Computed values

a free-standing (011) film of 8 cation layers cut from polar orthorhombic (Pca21) HfO2, polar axis c, with 1 × (3 O replaced by 2 N) on each face per 37 Å² cell
functional: HSE06 on r2SCAN+rVV10 geometries
remark: not checked against measurements; the k-mesh can miss a band edge
electron affinity χ of the positively poled surface, referenced to the bulk conduction band minimum: 0.27 eV
bulk-based EA of the negatively polarized surface: 1.52 eV

free-standing (110) slab of monoclinic (P21/c) Hf0.5Zr0.5O2 with 5 cation layers, Hf and Zr in alternate planes, bare
functional: HSE06 on r2SCAN+rVV10 geometries
remark: not checked against measurements; the k-mesh can miss a band edge
EA (bulk band edge, higher-vacuum-level surface): 1.50 eV
electron affinity measured from the bulk EC to the lower of the two surface vacuum levels: 1.41 eV

polar o-phase (Pca21) ZrO2 (111) film with 3 layers of metal ions and vacuum on both sides, polar axis c, bare
functional: HSE06 on r2SCAN+rVV10 geometries
remark: not checked against measurements; the k-mesh can miss a band edge
electron affinity χ of the positively poled surface, referenced to the bulk conduction band minimum: 2.10 eV
bulk-based EA of the negatively polarized surface: 2.95 eV